Computed values

1. hexagonal Y4SiN3 [No. 194]: r2SCAN unscreened plasma energy of the conduction electrons 3.09 eV, minimum principal-axis bare plasma energy ħω_p,min 1.32 eV, lowest plasmon frequency 13.15 eV, plasmonic figure of merit −ε′/ε″ at 633 nm 0.23, solar absorptance of an opaque sample 54 %, daylight transmission at 10 nm thickness 58 %
2. Ca2Cu6Sb5 [I4/mmm]: r2SCAN unscreened plasma energy of the conduction electrons 3.15 eV, minimum principal-axis bare plasma energy ħω_p,min 2.75 eV, lowest plasmon frequency 14.02 eV, solar absorptance of an opaque sample 51 %, daylight transmission at 10 nm thickness 24 %, width of the photon-energy range with hyperbolic dispersion 0.00 eV
3. monoclinic Y4CI5 [No. 12]: r2SCAN+rVV10 unscreened plasma energy of the conduction electrons 1.66 eV, minimum principal-axis bare plasma energy ħω_p,min 0.44 eV, lowest plasmon frequency 0.85 eV, above-plasmon transparency window width 0.00 eV, solar absorptance of an opaque sample 73 %, daylight transmission at 10 nm thickness 66 %
4. monoclinic Zn4Au2Pd3 [No. 12]: r2SCAN unscreened plasma energy of the conduction electrons 7.13 eV, minimum principal-axis bare plasma energy ħω_p,min 6.44 eV, plasmonic figure of merit −ε′/ε″ at 633 nm 1.5, solar absorptance of an opaque sample 27 %, daylight transmission at 10 nm thickness 44 %, width of the photon-energy range with hyperbolic dispersion 0.00 eV
5. orthorhombic Ga2AgLa [No. 63]: r2SCAN unscreened plasma energy of the conduction electrons 3.29 eV, minimum principal-axis bare plasma energy ħω_p,min 2.72 eV, lowest plasmon frequency 12.45 eV, solar absorptance of an opaque sample 42 %, daylight transmission at 10 nm thickness 19 %, width of the photon-energy range with hyperbolic dispersion 0.00 eV
6. VCo5 [Cmmm]: r2SCAN unscreened plasma energy of the conduction electrons 4.63 eV, minimum principal-axis bare plasma energy ħω_p,min 4.22 eV, lowest plasmon frequency 12.60 eV, plasmonic figure of merit −ε′/ε″ at 633 nm 0.01, solar absorptance of an opaque sample 35 %, daylight transmission at 10 nm thickness 14 %
7. monoclinic AuAgPt [No. 12]: r2SCAN unscreened plasma energy of the conduction electrons 5.68 eV, minimum principal-axis bare plasma energy ħω_p,min 5.09 eV, lowest plasmon frequency 22.92 eV, plasmonic figure of merit −ε′/ε″ at 633 nm 0.31, solar absorptance of an opaque sample 35 %, daylight transmission at 10 nm thickness 22 %
8. tetragonal MoW4V3 [No. 123]: r2SCAN unscreened plasma energy of the conduction electrons 7.00 eV, minimum principal-axis bare plasma energy ħω_p,min 6.63 eV, lowest plasmon frequency 16.18 eV, plasmonic figure of merit −ε′/ε″ at 633 nm 0.05, solar absorptance of an opaque sample 36 %, daylight transmission at 10 nm thickness 18 %
9. orthorhombic Pt4Ba3Ge4 [No. 71]: r2SCAN unscreened plasma energy of the conduction electrons 3.24 eV, minimum principal-axis bare plasma energy ħω_p,min 2.28 eV, lowest plasmon frequency 12.26 eV, plasmonic figure of merit −ε′/ε″ at 633 nm 0.37, solar absorptance of an opaque sample 46 %, daylight transmission at 10 nm thickness 41 %
10. tetragonal MnRh2Sb: r2SCAN unscreened plasma energy of the conduction electrons 5.43 eV, minimum principal-axis bare plasma energy ħω_p,min 4.09 eV, solar absorptance of an opaque sample 47 %, daylight transmission at 10 nm thickness 28 %, mean interband ε″ (800–2500 nm) 14
11. orthorhombic Zn3PdZr2 [No. 69]: r2SCAN unscreened plasma energy of the conduction electrons 4.30 eV, minimum principal-axis bare plasma energy ħω_p,min 2.57 eV, lowest plasmon frequency 14.40 eV, plasmonic figure of merit −ε′/ε″ at 633 nm 0.42, solar absorptance of an opaque sample 38 %, daylight transmission at 10 nm thickness 21 %
12. tetragonal Pd2Ta3 [No. 139]: r2SCAN unscreened plasma energy of the conduction electrons 5.10 eV, minimum principal-axis bare plasma energy ħω_p,min 3.42 eV, lowest plasmon frequency 16.13 eV, solar absorptance of an opaque sample 41 %, daylight transmission at 10 nm thickness 23 %, width of the photon-energy range with hyperbolic dispersion 0.00 eV